Computed values

PBEsol gives Cd substituting for Pd in La2CoPdC (space group P4/mmm) (1 in 6) a ΔE_sub of 0.74 eV.
PBEsol gives the point defect Pd_Ge (site 2 of 2) in 4H-germanium (on 1 of 32 sublattice sites) (remark: doubtful) a ΔE_sub of 0.42 eV.
PET-MAD-S 1.6 (machine-learned potential) predicts that Sr substituting for Ba in Ba2Cu6P3 (space group P-62m) (1 in 6) has a ΔE_sub of 0.16 eV.
r2SCAN gives Ir substituting for Co in C15 TaCo2 (space group Fd-3m) (1 in 16) a ΔE_sub of -0.68 eV.
r²SCAN+D3(BJ) gives the point defect Cl_Se (site 2 of 2) in monoclinic InGa5Se2S4 (space group Cm) (on 1 of 6 sublattice sites) a ΔE_sub of 1.16 eV.
r2SCAN predicts that the point defect Si_Al (next to 8 Al and 2 Ga) in orthorhombic Al-Ga compound AlGa (space group Amm2) (on 1 of 15 sublattice sites) has a ΔE_sub of 0.44 eV.
r²SCAN+rVV10+SOC gives the point defect Al_In (site 2 of 2) in monoclinic nickel indium tin antimonide (Ni6In2SnSb) (space group P2) (on 1 of 6 sublattice sites) (remark: doubtful: it includes the strain energy of another functional's geometry) a ΔE_sub of -0.29 eV.
MS1 predicts that the point defect Se_S in orthorhombic yttrium indium sulfide (Y3InS) (space group Cmcm) (on 1 of 6 sublattice sites) (remark: doubtful: it includes the strain energy of another functional's geometry) has a ΔE_sub of 0.73 eV.
AM05 gives the point defect Re_Si (site 1 of 5) in trigonal silicon carbide (space group P3m1) (on 1 of 20 sublattice sites) (remark: doubtful: it includes the strain energy of another functional's geometry) a ΔE_sub of 4.69 eV.
r²SCAN+SOC gives the point defect W_Nb (3-fold site) in trigonal Nb2CuCS2 (space group P3m1) (on 1 of 8 sublattice sites) a ΔE_sub of 2.03 eV.
MACE-MPA-0 (machine-learned potential) predicts that the point defect Si_Cu in beta-PdCu (on 1 of 16 sublattice sites) has a ΔE_sub of -2.11 eV.
r2SCAN gives the point defect Sn_Ge in monoclinic lanthanum aluminum germanide (La3Al4Ge2) (space group C2/m) (on 1 of 6 sublattice sites) a ΔE_sub of 0.34 eV.
PBEsol gives the point defect Pt_Co in tetragonal Mn-Co-Pd-Ni compound MnCoPdNi (space group P4_2/mmc) (on 1 of 8 sublattice sites) a ΔE_sub of -0.77 eV.
SevenNet-0 (machine-learned potential) gives the point defect Hg_Cu in stannite copper cadmium tin sulfide (space group I-42m) (on 1 of 8 sublattice sites) a ΔE_sub of 0.64 eV.
vdW-DF-cx predicts that the point defect C_As (site 2 of 3) in triclinic In6N2PAs3 (space group P1) (on 1 of 6 sublattice sites) (remark: doubtful: it includes the strain energy of another functional's geometry) has a ΔE_sub of 2.76 eV.
LDA gives the point defect Ga_Hg (site 1 of 2) in rhombohedral magnesium mercury zinc telluride (MgHg2Zn2Te5) (space group R3m) (on 1 of 8 sublattice sites) (remark: doubtful: it includes the strain energy of another functional's geometry) a ΔE_sub of 0.34 eV.
LDA gives the point defect Se_O in hexagonal zirconium oxide (Zr3O) (space group P6_322) (on 1 of 6 sublattice sites) (remark: doubtful: it includes the strain energy of another functional's geometry) a ΔE_sub of 5.32 eV.
PET-MAD-S 1.6 (machine-learned potential) gives Al substituting for As in Cu3AsTe4 (space group Pmn21) (1 in 4) a ΔE_sub of -1.62 eV.
PBEsol predicts that the point defect Hf_W (site 2 of 7) in orthorhombic W-Cr compound W13Cr3 (space group Amm2) (on 1 of 26 sublattice sites) has a ΔE_sub of -0.04 eV.
r2SCAN gives the point defect Se_P (next to 3 Nb and 3 Ti) in trigonal TiNb3C2P2 (space group P3m1) (on 1 of 8 sublattice sites) a ΔE_sub of 0.24 eV.
vdW-DF-C09 predicts that the point defect Hf_La in hexagonal lanthanum platinum arsenide (LaPtAs) (space group P-6m2) (on 1 of 12 sublattice sites) (remark: doubtful: it includes the strain energy of another functional's geometry) has a ΔE_sub of 1.81 eV.
PBEsol predicts that the point defect Ta_Cu in eta-Ti4Cu2O (on 1 of 8 sublattice sites) has a ΔE_sub of 1.15 eV.
MACE-MPA-0 (machine-learned potential) gives the point defect Au_Pd in monoclinic Sr-Pd-Al compound SrPd4Al8 (space group C2/m) (on 1 of 8 sublattice sites) a ΔE_sub of 0.95 eV.
PET-OMat-S (machine-learned potential) predicts that the point defect Zn_Ge (site 2 of 3) in orthorhombic yttrium silver nickel germanide (Y2AgNi3Ge4) (space group C222) (on 1 of 12 sublattice sites) has a ΔE_sub of 0.37 eV.